Computed values

## HfSi2 (hafnium disilicide) (Cmcm, No. 63), substrate-free layer, 1.18 nm thick, parallel to the (110) plane, 20-layer slab, Si-terminated on both sides, outermost Si–Si interlayer spacing 0.38 Å before relaxation, transport along [001] at 300 K
r2SCAN results
remark: not checked against measurements
Sharvin conductance per width G_Sh/W at a Fermi-level offset of -0.2 eV: 5.01 G₀/nm
Sharvin conductance per width G_Sh/W at a Fermi-level offset of -0.1 eV: 4.31 G₀/nm
Sharvin conductance per width G_Sh/W at a Fermi-level offset of +0.1 eV: 4.99 G₀/nm
Sharvin conductance per width G_Sh/W at a Fermi-level offset of +0.2 eV: 4.63 G₀/nm

## Ti (P63/mmc), free-standing 1.78 nm thick (10-11) film, 16 atomic layers, both faces Ti-terminated and cut 0.37 Å above the next layer, 300 K, current along [11-2-3]
PBEsol on rescaled r2SCAN geometries results
remark: not checked against measurements; functionals differ widely on its moments
Sharvin conductance per width G_Sh/W at a Fermi-level offset of -0.2 eV: 8.55 G₀/nm
Sharvin conductance per width G_Sh/W at a Fermi-level offset of -0.1 eV: 8.51 G₀/nm
Sharvin conductance per width G_Sh/W at a Fermi-level offset of +0.1 eV: 9.28 G₀/nm
Sharvin conductance per width G_Sh/W at a Fermi-level offset of +0.2 eV: 9.30 G₀/nm

## Ta2Si (ditantalum silicide) (I4/mcm, No. 140), substrate-free layer, 1.76 nm thick, parallel to the (101) plane, slab of 27 atomic planes cleaved to leave Ta 0.34 Å above the underlying Si plane on each face, conduction along [1-1-1] at 300 K
r2SCAN results
remark: not checked against measurements
Sharvin conductance per width G_Sh/W at a Fermi-level offset of -0.2 eV: 5.79 G₀/nm
Sharvin conductance per width G_Sh/W at a Fermi-level offset of -0.1 eV: 5.26 G₀/nm
Sharvin conductance per width G_Sh/W at a Fermi-level offset of +0.1 eV: 5.37 G₀/nm
Sharvin conductance per width G_Sh/W at a Fermi-level offset of +0.2 eV: 6.59 G₀/nm

## ZrSi2 (zirconium disilicide) (Cmcm, No. 63), substrate-free layer, 1.1 nm thick, parallel to the (001) plane, conduction along [100] at 300 K, 6 atomic planes thick
RPBE on rescaled r2SCAN geometries results
remark: not checked against measurements
Sharvin conductance per width G_Sh/W at a Fermi-level offset of -0.2 eV: 5.90 G₀/nm
Sharvin conductance per width G_Sh/W at a Fermi-level offset of -0.1 eV: 5.57 G₀/nm
Sharvin conductance per width G_Sh/W at a Fermi-level offset of +0.1 eV: 4.99 G₀/nm
Sharvin conductance per width G_Sh/W at a Fermi-level offset of +0.2 eV: 4.10 G₀/nm

## Al3Ti (titanium trialuminide) (I4/mmm, No. 139), substrate-free layer, 2.28 nm thick, parallel to the (112) plane, TiAl3-type structure, 10 atomic layers, 300 K, conduction along [1-10]
PBEsol on rescaled r2SCAN geometries results
remark: not checked against measurements; functionals differ widely on its moments
width-normalized ballistic conductance: 9.05 G₀/nm
Sharvin conductance per unit area: 0.307 ×10¹⁵ S/m²
Sharvin conductance per unit area relative to the bulk value: 0.627
bulk-normalized conductivity (CRTA, same τ as bulk): 0.359

## Ta2N (tantalum heminitride) (P-3m1, No. 164), substrate-free layer, 0.44 nm thick, parallel to the (10-10) plane, 5-layer slab, Ta-terminated on both sides, outermost Ta–Ta interlayer spacing 0.89 Å before relaxation, transport along [0001] at 300 K
RPBE on rescaled r2SCAN geometries results
remark: not checked against measurements
width-normalized ballistic conductance: 5.42 G₀/nm
Sharvin conductance per unit area: 0.938 ×10¹⁵ S/m²
Sharvin conductance per unit area relative to the bulk value: 1.05
bulk-normalized conductivity (CRTA, same τ as bulk): 0.396

## CuAl2 (copper dialuminide) (I4/mcm, No. 140), substrate-free layer, 1.1 nm thick, parallel to the (100) plane, 11 atomic layers, Al termination on both faces, as-cut d_12 = 1.09 Å to the subsurface Al layer, ordered Cl overlayer on the top face, coverage 3.5 atoms nm⁻², T = 300 K, I ∥ [001]
PBEsol on rescaled r2SCAN geometries results
remark: not checked against measurements; partly reconstructed from the ideal cut
Sharvin conductance per width G_Sh/W at a Fermi-level offset of -0.2 eV: 12.6 G₀/nm
Sharvin conductance per width G_Sh/W at a Fermi-level offset of -0.1 eV: 12.8 G₀/nm
Sharvin conductance per width G_Sh/W at a Fermi-level offset of +0.1 eV: 11.1 G₀/nm
Sharvin conductance per width G_Sh/W at a Fermi-level offset of +0.2 eV: 10.7 G₀/nm

## intermetallic Cu2Al3 (P-3m1, No. 164), substrate-free layer, 0.82 nm thick, parallel to the (11-20) plane, conduction along [1-100] at 300 K, 4 atomic planes thick
PBEsol on rescaled r2SCAN geometries results
remark: not checked against measurements
Sharvin conductance per width G_Sh/W at a Fermi-level offset of -0.2 eV: 6.51 G₀/nm
Sharvin conductance per width G_Sh/W at a Fermi-level offset of -0.1 eV: 6.18 G₀/nm
Sharvin conductance per width G_Sh/W at a Fermi-level offset of +0.1 eV: 6.91 G₀/nm
Sharvin conductance per width G_Sh/W at a Fermi-level offset of +0.2 eV: 7.02 G₀/nm